Relaxed structures from a DFT study of Si on Te's site in Mg3CdTe4 (P-43m)

They can include metastable forms and reference structures, such as a clean host or a free molecule. Learned potentials proposed many of the starting structures, and made any amorphous part.

A periodic cell (Cd6Mg18SiTe23, charge -2), relaxed in r2SCAN+rVV10 with forces of up to 0.10 eV/Å left:
48
Lattice="6.4584 -6.4584 6.4584 6.4584 -6.4584 -6.4584 6.4584 12.9167 0" pbc="T T T"
Cd 6.777 -6.17 -6.172
Te 11.307 4.845 -4.888
Te 8.108 1.604 -4.837
Si 8.187 -4.73 -4.715
Mg 9.533 -6.347 -3.358
Mg 6.577 -3.371 -3.362
Mg 12.851 -3.233 -3.229
Mg 9.681 -0.057 -3.229
Mg 12.887 3.275 -3.238
Mg 9.75 6.435 -3.24
Te 14.553 -1.655 -1.66
Te 4.81 1.662 -1.654
Te 8.089 4.831 -1.651
Te 11.279 -4.866 -1.627
Te 4.807 -4.796 -1.627
Te 8.052 -1.632 -1.624
Te 11.273 1.623 -1.642
Te 14.574 4.786 -1.625
Cd 6.475 -6.451 -0.051
Mg 9.743 -9.717 -0.024
Cd 12.904 -6.516 -0.007
Mg 3.217 -3.177 -0.02
Mg 9.672 -3.245 -0.04
Mg 16.162 -3.232 0.01
Cd 6.406 -0.003 -0.006
Cd 12.934 -0.005 -0.013
Mg 9.677 3.231 -0.009
Cd 6.453 6.469 0.016
Mg 3.063 3.073 0.104
Te 8.092 -4.828 1.636
Te 11.283 -1.644 1.617
Te 14.575 1.615 1.633
Te 8.065 1.659 1.627
Te 4.808 4.811 1.585
Te 11.279 4.826 1.616
Te 8.088 8.121 1.638
Te 11.27 -8.111 1.662
Te 4.81 -1.635 1.666
Mg 9.674 -6.486 3.247
Mg 12.925 -3.257 3.212
Mg 6.426 -3.249 3.244
Mg 9.661 -0.002 3.201
Mg 12.946 3.242 3.215
Mg 9.698 6.487 3.227
Te 8.113 -1.646 4.794
Te 11.28 1.632 4.787
Te 14.494 4.845 4.835
Te 11.32 8.021 4.845

A periodic cell (Cd6Mg18SiTe23, atomic moments summing to 0.7 μB), relaxed in r2SCAN+rVV10:
48
Lattice="6.4584 -6.4584 6.4584 6.4584 -6.4584 -6.4584 6.4584 12.9167 0" pbc="T T T"
Cd 6.373 -6.235 -6.249
Si 8.105 -4.898 -4.913
Te 11.352 -1.621 -4.796
Te 8.091 1.607 -4.814
Te 11.223 4.818 -4.829
Mg 9.78 -6.325 -3.321
Mg 6.404 -3.329 -3.336
Mg 12.911 3.264 -3.255
Mg 9.706 -0.019 -3.229
Mg 6.454 3.211 -3.231
Mg 9.644 6.452 -3.237
Te 8.102 -7.976 -1.746
Te 8.099 -1.742 -1.733
Te 17.679 1.659 -1.65
Te 11.351 -4.818 -1.614
Te 14.569 -1.626 -1.629
Te 4.841 1.593 -1.631
Te 11.3 1.635 -1.648
Te 8.088 4.798 -1.626
Te 11.24 8.101 -1.645
Cd 6.51 -0.075 -0.064
Mg 16.078 3.281 -0.066
Cd 12.939 -6.516 0.01
Cd 6.459 -6.434 -0.026
Mg 9.695 -3.252 -0.012
Mg 16.132 -3.256 -0.005
Mg 3.201 -3.162 -0.02
Cd 12.922 0.008 0.012
Mg 9.703 3.206 0.006
Cd 6.479 6.48 -0.02
Mg 3.334 3.14 0.137
Te 11.235 -8.106 1.619
Te 8.095 -4.825 1.635
Te 11.282 -1.651 1.628
Te 4.86 -1.634 1.626
Te 8.113 1.568 1.62
Te 14.534 1.684 1.639
Te 11.293 4.833 1.613
Te 8.101 8.12 1.621
Mg 6.521 3.213 3.224
Mg 9.682 6.459 3.202
Mg 9.646 -6.482 3.263
Mg 6.465 -3.242 3.258
Mg 9.681 -0.061 3.263
Mg 12.919 3.283 3.272
Te 11.273 1.626 4.808
Te 7.993 -7.982 4.926
Te 8.145 -1.741 4.916

A periodic cell (Cd6Mg18SiTe23, charge +2), relaxed in r2SCAN+rVV10 with forces of up to 0.13 eV/Å left:
48
Lattice="6.4584 -6.4584 6.4584 6.4584 -6.4584 -6.4584 6.4584 12.9167 0" pbc="T T T"
Si 5.939 -5.405 -5.407
Te 8.224 1.78 -4.766
Te 11.266 5.146 -4.836
Te 11.311 -1.574 -4.715
Mg 6.049 -3.393 -3.418
Mg 12.838 3.351 -3.267
Mg 9.618 0 -3.154
Mg 9.511 6.497 -3.095
Mg 10.142 -6.788 -2.793
Te 2.044 -1.992 -1.977
Te 7.962 -1.857 -1.867
Te 8.016 -8.012 -1.651
Te 11.246 1.716 -1.668
Te 11.344 -4.702 -1.596
Te 14.495 -1.617 -1.639
Te 4.884 1.549 -1.597
Te 7.975 4.829 -1.546
Te 11.296 7.934 -1.528
Te 11.305 -11.28 -1.342
Mg 3.685 3.63 -0.331
Cd 1.179 -0.224 -0.202
Cd 6.609 -0.14 -0.059
Cd 13.103 -6.243 0.016
Mg 9.599 -3.17 -0.022
Mg 16.179 -3.071 -0.033
Cd 12.848 0.035 -0.048
Mg 9.683 3.282 0.012
Mg 15.996 3.327 0.048
Cd 6.506 6.549 0.137
Mg 9.807 9.558 0.085
Cd 6.498 -6.476 0.174
Te 11.334 -7.957 1.417
Te 11.245 -1.618 1.609
Te 8.132 1.58 1.578
Te 14.486 1.62 1.615
Te 8.113 -4.783 1.708
Te 4.915 -1.692 1.666
Te 11.237 4.86 1.724
Te 8.124 8.183 1.771
Mg 9.829 -6.417 3.103
Mg 12.888 -3.205 3.207
Mg 9.74 0.052 3.233
Mg 6.54 3.198 3.155
Mg 12.822 3.158 3.207
Mg 6.501 -3.286 3.369
Mg 9.683 6.476 3.361
Te 8.114 -1.577 4.842
Te 11.286 1.657 4.932

A periodic cell (Cd6Mg18SiTe23, charge +4), relaxed in r2SCAN+rVV10:
48
Lattice="6.4584 -6.4584 6.4584 6.4584 -6.4584 -6.4584 6.4584 12.9167 0" pbc="T T T"
Te 11.209 4.811 -4.776
Te 11.236 -1.75 -4.728
Si 9.586 -3.557 -3.542
Mg 9.69 0.169 -3.279
Mg 9.55 6.435 -3.271
Mg 12.859 3.216 -3.248
Mg 9.915 -6.765 -3.027
Mg 5.913 -2.948 -2.953
Te 8.261 -1.879 -1.91
Te 11.293 -4.718 -1.74
Te 4.797 1.505 -1.75
Te 17.665 1.694 -1.664
Te 14.458 4.843 -1.669
Te 14.574 -1.6 -1.611
Te 11.277 1.626 -1.637
Te 8.04 4.744 -1.644
Te 11.156 7.99 -1.611
Mg 3.486 3.446 -0.374
Cd 6.637 6.647 -0.236
Mg 16.124 -3.213 0
Cd 12.877 -0.02 -0.025
Mg 15.961 3.157 -0.043
Mg 9.737 3.262 -0.046
Cd 12.833 6.407 0.012
Mg 9.545 9.572 0.007
Mg 9.692 -3.274 0.125
Cd 13.074 -6.648 0.199
Cd 6.214 0.234 0.246
Te 11.106 -8.073 1.515
Te 4.795 -1.732 1.54
Te 8.015 -4.85 1.569
Te 14.5 -4.785 1.602
Te 11.264 -1.647 1.622
Te 8.186 1.581 1.553
Te 14.454 1.6 1.624
Te 11.25 4.802 1.655
Te 8.011 8.043 1.693
Mg 9.503 -6.491 3.166
Mg 6.425 -3.31 3.172
Mg 12.867 -3.231 3.198
Mg 9.687 -0.049 3.209
Mg 6.733 3.224 3.194
Mg 12.844 3.167 3.21
Mg 9.676 6.443 3.204
Te 8 -1.655 4.76
Te 11.182 1.603 4.834
Te 14.513 4.756 4.81
Cd 12.47 6.086 6.075

A periodic cell (Cd6Mg18SiTe23, charge -1, atomic moments summing to 0.4 μB), relaxed in r2SCAN+rVV10:
48
Lattice="6.4584 -6.4584 6.4584 6.4584 -6.4584 -6.4584 6.4584 12.9167 0" pbc="T T T"
Cd 6.632 -6.292 -6.241
Te 11.268 4.819 -4.865
Si 7.951 -4.745 -4.755
Te 11.314 -1.636 -4.813
Te 8.077 1.609 -4.836
Mg 9.709 -6.247 -3.504
Mg 6.463 -3.252 -3.314
Mg 9.71 6.461 -3.259
Mg 12.933 -3.22 -3.202
Mg 9.69 -0.01 -3.232
Mg 6.449 3.209 -3.228
Mg 12.91 3.287 -3.239
Te 8.15 -7.973 -1.774
Te 11.307 -4.848 -1.648
Te 8.097 -1.642 -1.649
Te 14.577 -1.625 -1.632
Te 4.826 1.61 -1.626
Te 11.289 1.644 -1.642
Te 17.749 1.59 -1.611
Te 8.099 4.816 -1.649
Te 11.245 8.126 -1.637
Mg 9.676 -9.638 -0.103
Cd 6.476 -6.443 -0.077
Cd 12.911 -6.529 -0.012
Mg 9.686 -3.254 -0.029
Mg 16.148 -3.25 0.002
Mg 3.196 -3.196 -0.011
Cd 6.482 -0.026 -0.007
Cd 12.92 0.005 0.004
Mg 9.677 3.208 0.011
Cd 6.467 6.463 -0.01
Mg 3.258 3.001 0.236
Te 11.206 -8.073 1.63
Te 8.077 -4.818 1.626
Te 4.854 -1.656 1.635
Te 11.275 -1.651 1.628
Te 14.569 1.662 1.597
Te 11.298 4.83 1.59
Te 8.085 8.103 1.646
Te 8.1 1.606 1.673
Mg 12.918 3.227 3.21
Mg 9.717 6.471 3.212
Mg 9.629 -6.474 3.257
Mg 6.451 -3.255 3.279
Mg 9.647 -0.09 3.285
Te 11.268 1.61 4.796
Te 14.473 4.832 4.843
Te 8.15 -1.775 4.942

A periodic cell (Cd6Mg18SiTe23, charge +1, atomic moments summing to 0.4 μB), relaxed in r2SCAN+rVV10 with forces of up to 0.20 eV/Å left:
48
Lattice="6.4584 -6.4584 6.4584 6.4584 -6.4584 -6.4584 6.4584 12.9167 0" pbc="T T T"
Si 5.77 -5.454 -5.462
Te 11.292 5.052 -4.897
Te 8.163 1.693 -4.828
Te 11.345 -1.625 -4.749
Mg 6.039 -3.426 -3.445
Mg 9.9 -6.408 -3.346
Mg 12.907 3.325 -3.257
Mg 9.632 -0.045 -3.212
Mg 9.568 6.495 -3.199
Te 7.988 -1.899 -1.894
Te 8.099 -7.91 -1.791
Te 11.349 -4.803 -1.654
Te 4.926 1.526 -1.656
Te 11.244 1.694 -1.701
Te 14.508 -1.585 -1.607
Te 8.042 4.813 -1.607
Te 1.602 -1.513 -1.494
Te 11.198 8.012 -1.545
Te 17.784 1.583 -1.42
Mg 9.583 -9.567 -0.087
Mg 9.649 -3.241 -0.076
Mg 16.158 -3.156 -0.059
Cd 6.572 -0.193 -0.088
Cd 13.024 -6.419 -0.025
Mg 3.215 -3.2 0.008
Cd 12.86 0.098 0.009
Mg 9.672 3.226 0.019
Cd 6.489 -6.458 0.05
Mg 3.49 3.135 0.075
Cd 6.496 6.497 0.062
Cd 1.925 0.551 0.568
Te 11.221 -7.988 1.499
Te 11.249 -1.639 1.575
Te 8.119 1.519 1.601
Te 14.521 1.741 1.628
Te 8.135 -4.83 1.657
Te 4.954 -1.762 1.666
Te 11.283 4.833 1.661
Te 8.128 8.138 1.714
Mg 12.905 -3.212 3.184
Mg 6.557 3.196 3.203
Mg 9.679 -6.511 3.256
Mg 9.722 -0.047 3.277
Mg 12.923 3.301 3.312
Mg 9.696 6.434 3.287
Mg 6.578 -3.295 3.363
Te 11.304 1.644 4.861
Te 8.219 -1.747 4.976

A periodic cell (Cd6Mg18SiTe23, charge +1, atomic moments summing to 1.1 μB), relaxed in r2SCAN+rVV10:
48
Lattice="6.4584 -6.4584 6.4584 6.4584 -6.4584 -6.4584 6.4584 12.9167 0" pbc="T T T"
Si 8.023 -4.889 -4.907
Te 11.3 -1.665 -4.803
Te 8.095 1.64 -4.818
Te 11.274 4.858 -4.801
Mg 9.742 -6.494 -3.213
Mg 6.41 -3.195 -3.218
Mg 9.707 0.005 -3.248
Mg 6.456 3.223 -3.219
Mg 12.901 3.218 -3.241
Mg 9.627 6.474 -3.228
Te 8.05 -8.046 -1.675
Te 11.295 -4.818 -1.663
Te 8.141 -1.685 -1.679
Te 11.273 8.09 -1.66
Te 11.278 -11.225 -1.616
Te 1.645 -1.612 -1.615
Te 14.559 -1.623 -1.623
Te 4.839 1.586 -1.618
Te 11.281 1.632 -1.638
Te 8.092 4.805 -1.623
Cd 6.436 -6.435 0.012
Cd 12.933 -6.443 -0.002
Mg 9.714 -3.251 0.007
Mg 16.145 -3.22 0.001
Cd 6.523 -0.043 -0.027
Cd 12.912 0.006 0.008
Mg 3.301 3.249 -0.034
Mg 9.699 3.221 0.01
Mg 16.089 3.271 -0.013
Cd 6.469 6.447 0.002
Mg 9.684 9.676 0.003
Te 11.278 -8.088 1.603
Te 8.096 -4.821 1.629
Te 11.293 -1.65 1.637
Te 4.831 -1.63 1.605
Te 8.122 1.591 1.631
Te 14.523 1.674 1.64
Te 11.272 4.844 1.64
Te 8.094 8.092 1.641
Mg 9.687 -6.454 3.217
Mg 6.473 -3.223 3.219
Mg 9.714 -0.026 3.247
Mg 6.519 3.214 3.221
Mg 9.691 6.467 3.245
Mg 12.882 3.25 3.252
Te 11.279 1.628 4.848
Te 8.093 -1.661 4.852
Cd 12.864 6.443 6.425

A periodic cell (Cd6Mg18SiTe23, charge +3, atomic moments summing to 0.4 μB), relaxed in r2SCAN+rVV10 with forces of up to 0.13 eV/Å left:
48
Lattice="6.4584 -6.4584 6.4584 6.4584 -6.4584 -6.4584 6.4584 12.9167 0" pbc="T T T"
Te 11.286 -1.667 -4.772
Te 11.208 4.799 -4.791
Si 9.685 -3.457 -3.479
Mg 9.568 6.456 -3.281
Mg 9.801 -6.54 -3.219
Mg 9.668 0.137 -3.25
Mg 12.885 3.223 -3.25
Mg 6.014 -2.943 -2.959
Te 8.05 -8.02 -1.733
Te 11.309 -4.773 -1.658
Te 8.129 -1.689 -1.717
Te 4.775 1.531 -1.672
Te 17.65 1.679 -1.688
Te 8.078 4.733 -1.666
Te 14.582 -1.623 -1.628
Te 11.279 1.642 -1.64
Te 11.187 8.014 -1.629
Cd 6.578 6.566 -0.243
Mg 3.329 3.19 -0.063
Mg 15.992 3.208 -0.069
Mg 16.09 -3.253 0.023
Cd 6.412 0.006 0.014
Cd 12.884 -0.031 -0.047
Mg 9.694 3.206 0.003
Cd 12.859 6.401 -0.013
Mg 9.598 9.608 0.019
Cd 13.035 -6.632 0.086
Mg 9.665 -3.242 0.103
Te 11.143 -8.08 1.536
Te 8.006 -4.839 1.58
Te 14.458 -4.818 1.622
Te 4.791 -1.671 1.566
Te 11.27 -1.638 1.621
Te 8.121 1.541 1.593
Te 14.471 1.619 1.588
Te 11.25 4.805 1.63
Te 7.997 8.047 1.632
Mg 9.557 -6.453 3.172
Mg 6.415 -3.262 3.184
Mg 12.827 -3.244 3.234
Mg 9.669 -0.078 3.24
Mg 6.661 3.208 3.209
Mg 12.849 3.169 3.191
Mg 9.647 6.449 3.167
Te 8.083 -1.76 4.837
Te 11.182 1.616 4.819
Te 14.535 4.754 4.785
Cd 12.457 6.052 6.03

A periodic cell (Cd6Mg18SiTe23, charge +4), relaxed in r2SCAN+rVV10:
48
Lattice="6.4584 -6.4584 6.4584 6.4584 -6.4584 -6.4584 6.4584 12.9167 0" pbc="T T T"
Te 8.283 1.532 -4.806
Te 11.351 -1.771 -4.726
Te 11.219 4.816 -4.709
Si 4.708 -4.412 -4.47
Mg 6.59 3.079 -3.298
Mg 12.939 3.16 -3.269
Mg 9.858 -0.004 -3.164
Mg 10.23 -6.676 -3.078
Mg 9.516 6.257 -3.022
Mg 5.547 -1.872 -2.011
Te 8.039 -7.85 -1.946
Te 11.251 -11.068 -1.672
Te 4.737 -4.647 -1.715
Te 8.257 -1.758 -1.726
Te 5.044 1.304 -1.707
Te 14.773 -1.652 -1.639
Te 11.511 -4.893 -1.508
Te 1.649 -1.481 -1.547
Te 11.457 1.612 -1.539
Te 8.047 4.618 -1.482
Mg 9.477 -9.426 -0.253
Mg 3.773 3.359 -0.348
Cd 6.533 -6.351 -0.111
Cd 13.099 -0.116 -0.054
Cd 13.216 -6.574 0.031
Mg 16.249 -3.318 -0.009
Mg 9.898 -3.18 0.013
Cd 7.032 0.027 0.088
Mg 9.885 3.228 0.074
Cd 6.468 6.368 0.08
Mg 9.498 9.702 0.117
Te 5.002 -1.639 1.391
Te 8.141 -4.726 1.482
Te 11.481 4.929 1.591
Te 11.233 -8.133 1.665
Te 11.483 -1.631 1.684
Te 14.836 1.716 1.654
Te 8.102 8.005 1.676
Te 8.35 1.682 1.786
Mg 9.522 -6.339 3.146
Mg 6.558 -3.217 3.128
Mg 9.808 6.473 3.2
Mg 9.9 -0.02 3.308
Mg 6.625 3.199 3.312
Mg 13.043 3.311 3.251
Te 8.249 -1.767 4.792
Te 11.496 1.645 4.85
Cd 12.446 6.245 6.199

A periodic cell (Cd6Mg18SiTe23, charge +4), relaxed in r2SCAN+rVV10:
48
Lattice="6.4584 -6.4584 6.4584 6.4584 -6.4584 -6.4584 6.4584 12.9167 0" pbc="T T T"
Te 11.367 -1.635 -4.773
Te 11.231 4.777 -4.777
Si 9.675 -3.457 -3.672
Mg 9.75 0.21 -3.321
Mg 12.896 3.2 -3.252
Mg 9.591 6.423 -3.278
Mg 9.971 -6.863 -3.031
Mg 5.929 -2.94 -2.98
Te 8.316 -1.889 -2.01
Te 11.262 -4.688 -1.886
Te 11.247 -11.237 -1.652
Te 4.787 1.529 -1.676
Te 14.474 4.831 -1.666
Te 8.088 11.213 -1.653
Te 14.62 -1.602 -1.605
Te 11.317 1.622 -1.629
Te 8.086 4.736 -1.648
Te 11.203 7.985 -1.634
Cd 6.688 6.654 -0.255
Mg 3.389 3.279 -0.101
Mg 16.138 -3.245 0.003
Cd 12.908 -0.04 -0.021
Mg 15.979 3.135 -0.048
Mg 9.764 3.243 -0.038
Cd 12.87 6.421 0.02
Mg 9.594 9.567 -0.016
Mg 9.721 -3.274 0.065
Cd 13.145 -6.715 0.245
Cd 6.236 0.26 0.287
Te 11.099 -8.061 1.509
Te 4.872 -1.781 1.53
Te 8.069 -4.838 1.556
Te 14.476 -4.768 1.616
Te 11.281 -1.671 1.605
Te 8.248 1.549 1.587
Te 14.48 1.587 1.63
Te 11.281 4.806 1.644
Te 8.063 8.052 1.678
Mg 6.79 3.268 3.15
Mg 9.539 -6.468 3.189
Mg 6.491 -3.328 3.205
Mg 12.87 3.171 3.2
Mg 9.712 6.446 3.2
Mg 12.848 -3.221 3.25
Mg 9.734 -0.107 3.259
Te 8.081 -1.728 4.838
Te 11.221 1.603 4.827
Cd 12.487 6.052 6.079

A periodic cell (Cd6Mg18SiTe23, charge +3, atomic moments summing to 0.4 μB), relaxed in r2SCAN+rVV10:
48
Lattice="6.4584 -6.4584 6.4584 6.4584 -6.4584 -6.4584 6.4584 12.9167 0" pbc="T T T"
Te 11.411 4.805 -4.906
Te 11.356 -1.554 -4.772
Te 8.151 1.729 -4.824
Mg 9.728 0.101 -3.259
Mg 9.715 6.487 -3.261
Mg 12.975 -3.174 -3.199
Mg 12.941 3.13 -3.128
Mg 9.984 -6.763 -3.009
Mg 6.159 -2.771 -2.886
Te 11.076 -10.949 -1.815
Te 4.903 -4.854 -1.69
Te 11.267 -4.768 -1.68
Te 8.173 4.855 -1.661
Te 8.214 -1.574 -1.63
Te 14.562 -1.557 -1.586
Te 4.898 1.663 -1.631
Te 11.275 1.652 -1.567
Te 14.458 4.903 -1.614
Te 8.036 11.282 -1.522
Mg 3.63 3.693 -0.362
Cd 19.016 0.341 -0.333
Mg 16.154 -3.261 -0.121
Cd 12.92 -6.287 0.049
Mg 9.725 -3.221 0.034
Cd 6.651 0.148 -0.017
Mg 9.741 3.316 0.03
Cd 6.521 6.46 -0.044
Mg 9.784 9.571 -0.002
Cd 6.462 -6.379 0.115
Cd 12.898 0.021 0.063
Mg 16.02 3.35 0.087
Si 1.206 -1.167 1.186
Te 4.895 -1.563 1.454
Te 11.225 -7.963 1.627
Te 8.084 8.129 1.607
Te 8.118 -4.774 1.677
Te 11.276 -1.62 1.667
Te 8.156 1.745 1.669
Te 14.56 1.664 1.674
Te 11.313 4.89 1.701
Mg 6.511 -3.1 3.126
Mg 12.968 -3.165 3.208
Mg 9.65 0.013 3.201
Mg 12.839 3.171 3.237
Mg 9.631 6.474 3.209
Mg 9.675 -6.352 3.302
Te 11.283 1.57 4.815
Te 8.005 -1.551 4.857

A periodic cell (Cd6Mg18SiTe23, charge +3, atomic moments summing to 0.4 μB), relaxed in r2SCAN+rVV10:
48
Lattice="6.4584 -6.4584 6.4584 6.4584 -6.4584 -6.4584 6.4584 12.9167 0" pbc="T T T"
Te 11.18 -1.67 -4.773
Te 11.242 4.771 -4.796
Si 9.372 -3.292 -3.316
Mg 12.934 3.172 -3.29
Mg 6.456 -3.221 -3.203
Mg 9.657 0.177 -3.223
Mg 9.645 6.434 -3.238
Mg 9.938 -6.826 -2.946
Te 11.241 -4.768 -1.658
Te 4.768 1.571 -1.716
Te 11.329 8.035 -1.7
Te 8.127 -1.582 -1.586
Te 14.55 -1.64 -1.643
Te 11.313 1.647 -1.642
Te 8.073 4.768 -1.647
Te 14.488 4.751 -1.611
Mg 3.43 3.535 -0.4
Cd 6.505 6.523 -0.154
Mg 9.661 9.559 -0.067
Mg 16.099 -3.242 -0.001
Cd 12.898 -0.033 -0.036
Mg 16.068 3.133 0.021
Mg 9.729 3.25 -0.036
Cd 12.851 6.399 0.001
Cd 12.91 -6.547 0.081
Mg 9.685 -3.218 0.149
Cd 6.267 0.149 0.144
Te 11.276 -8.202 1.609
Te 8.089 -4.917 1.583
Te 14.479 -4.82 1.595
Te 4.796 -1.731 1.562
Te 8.107 1.641 1.562
Te 14.51 1.553 1.628
Te 8.066 8.029 1.592
Te 11.285 -1.612 1.66
Te 11.271 4.79 1.654
Mg 6.463 -3.345 3.139
Mg 9.642 -6.558 3.163
Mg 12.898 -3.232 3.209
Mg 9.652 0.017 3.181
Mg 12.884 3.137 3.186
Mg 6.569 3.223 3.203
Mg 9.652 6.423 3.182
Te 7.958 -1.599 4.708
Te 11.199 1.619 4.817
Te 14.561 4.725 4.774
Te 11.227 8.108 4.768
Cd 12.498 6.029 6.03

A periodic cell (Cd6Mg18SiTe23, charge +4), relaxed in r2SCAN+rVV10:
48
Lattice="6.4584 -6.4584 6.4584 6.4584 -6.4584 -6.4584 6.4584 12.9167 0" pbc="T T T"
Te 8.234 1.646 -4.781
Te 11.254 4.97 -4.817
Te 11.342 -1.663 -4.706
Mg 6.512 3.15 -3.252
Mg 12.961 3.235 -3.275
Mg 9.802 0.058 -3.183
Mg 10.214 -6.68 -2.958
Mg 9.461 6.272 -2.966
Mg 6.117 -2.747 -2.826
Te 8.008 -7.839 -1.858
Te 1.859 -1.714 -1.735
Te 14.699 -1.673 -1.689
Te 4.938 1.481 -1.657
Te 11.237 8.051 -1.711
Te 8.251 -1.654 -1.636
Te 11.408 1.696 -1.601
Te 11.265 -11.191 -1.519
Te 11.426 -4.754 -1.531
Te 8.019 4.64 -1.444
Mg 3.748 3.54 -0.347
Mg 9.439 -9.406 -0.183
Cd 12.936 -0.174 -0.174
Cd 6.484 -6.392 0.032
Cd 13.121 -6.396 0.019
Mg 16.194 -3.274 -0.039
Cd 6.68 0 0.036
Mg 9.79 -3.191 0.093
Mg 9.821 3.199 0.107
Cd 6.487 6.438 0.109
Mg 9.72 9.64 0.088
Te 11.273 -8.103 1.491
Te 14.758 1.543 1.518
Si 17.511 1.498 1.502
Te 8.108 -4.779 1.611
Te 4.971 -1.685 1.582
Te 11.407 -1.596 1.687
Te 8.221 1.608 1.685
Te 11.432 4.848 1.677
Te 8.139 8.093 1.669
Mg 9.723 -6.383 3.116
Mg 6.593 3.188 3.222
Mg 13.053 3.184 3.205
Mg 9.744 6.462 3.206
Mg 6.591 -3.2 3.264
Mg 9.817 0.041 3.274
Te 8.192 -1.624 4.843
Te 11.455 1.654 4.859
Cd 12.649 5.929 5.863

A periodic cell (Cd6Mg18SiTe23, charge +3, atomic moments summing to 0.4 μB), relaxed in r2SCAN+rVV10 with forces of up to 0.10 eV/Å left:
48
Lattice="6.4584 -6.4584 6.4584 6.4584 -6.4584 -6.4584 6.4584 12.9167 0" pbc="T T T"
Si 5.27 -5.215 -4.754
Te 11.321 -1.624 -4.755
Te 8.163 1.709 -4.814
Te 11.34 4.938 -4.771
Mg 9.736 0.079 -3.256
Mg 6.48 3.223 -3.239
Mg 13.037 3.214 -3.21
Mg 9.427 6.44 -3.183
Mg 10.165 -6.82 -2.919
Mg 6.277 -2.857 -2.94
Te 1.842 -1.76 -1.777
Te 11.395 7.944 -1.758
Te 11.31 1.714 -1.68
Te 11.338 -11.265 -1.573
Te 8.191 -8.141 -1.611
Te 11.354 -4.765 -1.634
Te 8.245 -1.604 -1.62
Te 14.567 -1.567 -1.644
Te 4.914 1.543 -1.635
Te 8.047 4.779 -1.55
Mg 3.674 3.598 -0.378
Cd 12.825 -0.023 -0.07
Cd 6.582 -6.546 0.043
Cd 13.051 -6.349 -0.013
Mg 16.111 -3.159 -0.042
Cd 6.635 0.031 0.04
Mg 9.759 3.26 0.015
Mg 9.775 9.589 -0.028
Mg 9.765 -3.218 0.053
Mg 16.131 3.157 0.129
Cd 6.479 6.483 0.065
Te 11.355 -8.051 1.547
Te 4.949 -1.709 1.534
Te 8.134 -4.827 1.6
Te 14.432 1.597 1.615
Te 8.189 1.675 1.65
Te 8.164 8.117 1.618
Te 11.305 -1.61 1.683
Te 11.316 4.877 1.652
Mg 9.761 -6.405 3.141
Mg 6.561 -3.256 3.212
Mg 6.561 3.241 3.216
Mg 12.87 3.212 3.22
Mg 9.706 6.48 3.233
Mg 9.755 0.075 3.253
Te 8.111 -1.597 4.796
Te 11.316 1.686 4.917
Cd 12.911 6.11 6.033

A periodic cell (Cd12Mg36SiTe47, charge -2), relaxed in r2SCAN+rVV10:
96
Lattice="6.4584 12.9167 6.4584 6.4584 6.4584 -12.9167 -6.4584 12.9167 -6.4584" pbc="T T T"
Si 1.741 21.114 -17.625
Mg 3.069 19.468 -16.298
Te 4.814 14.53 -14.557
Te 1.635 17.706 -14.56
Te 4.799 20.965 -14.572
Cd -0.017 19.361 -12.986
Mg 3.216 22.584 -12.967
Cd 6.439 12.845 -12.933
Mg 3.207 16.131 -12.935
Cd 6.437 19.395 -12.935
Te 4.801 11.26 -11.272
Te 1.63 14.538 -11.286
Te 8.075 14.518 -11.298
Te -1.638 17.735 -11.303
Te 4.819 17.721 -11.292
Te 1.62 20.991 -11.305
Te 4.815 24.177 -11.297
Mg 6.565 9.529 -9.83
Mg 3.219 12.884 -9.706
Mg -0.023 16.121 -9.7
Mg 6.448 16.118 -9.702
Mg 3.212 19.357 -9.709
Mg 6.458 22.591 -9.698
Mg 3.227 25.821 -9.702
Mg 6.426 29.098 -9.723
Te 4.788 8.098 -8.105
Te 1.609 11.277 -8.092
Te 8.053 11.264 -8.099
Te 4.803 14.537 -8.098
Te -1.654 14.553 -8.128
Te 1.623 17.73 -8.109
Te 8.077 17.716 -8.106
Te 4.812 20.992 -8.106
Te 1.621 24.187 -8.107
Te 8.092 24.175 -8.097
Te 4.818 27.456 -8.11
Mg 3.213 9.665 -6.477
Cd -0.077 12.903 -6.471
Cd 6.471 12.9 -6.471
Mg 3.206 16.126 -6.467
Cd 6.469 19.37 -6.461
Mg 3.223 22.596 -6.464
Mg 9.738 22.563 -6.49
Cd 6.457 25.823 -6.469
Mg -3.387 15.98 -6.353
Mg 9.706 16.149 -6.448
Cd -0.021 19.353 -6.444
Cd -6.135 13.222 -6.147
Te -1.653 17.718 -4.866
Te 11.304 17.752 -4.894
Te 1.626 8.082 -4.826
Te -1.651 11.248 -4.82
Te 4.806 11.274 -4.831
Te 1.607 14.533 -4.837
Te 8.085 14.55 -4.82
Te 4.81 17.73 -4.835
Te 1.633 21.006 -4.835
Te 8.102 20.997 -4.828
Te 4.815 24.189 -4.833
Mg 6.446 9.667 -3.25
Mg 9.735 19.332 -3.263
Mg 3.205 6.428 -3.237
Mg -0.025 9.674 -3.249
Mg 3.203 12.901 -3.244
Mg -0.059 16.126 -3.245
Mg 6.454 16.141 -3.233
Mg -3.247 19.312 -3.246
Mg 3.211 19.364 -3.232
Mg 0.007 22.608 -3.214
Mg 6.454 22.587 -3.239
Mg 3.196 25.79 -3.191
Te 1.639 4.802 -1.658
Te 4.815 8.079 -1.654
Te -1.662 20.987 -1.662
Te 1.621 11.263 -1.639
Te 4.809 14.537 -1.647
Te 1.614 17.718 -1.647
Te 8.088 17.734 -1.644
Te 4.806 21 -1.644
Te 1.566 24.21 -1.618
Mg 3.21 9.66 -0.011
Cd 6.454 12.912 0.008
Mg 3.215 16.134 -0.003
Mg 9.68 16.13 -0.007
Cd -0.013 19.378 -0.013
Cd 6.449 19.368 -0.006
Mg 3.193 22.639 -0.033
Te 4.808 11.258 1.616
Te 1.641 14.531 1.641
Te 8.089 14.54 1.637
Te 4.818 17.72 1.628
Te 1.623 21.003 1.624
Mg 3.216 19.363 3.216
Mg 3.251 12.916 3.25
Mg 6.425 16.107 3.271
Te 4.85 14.475 4.846
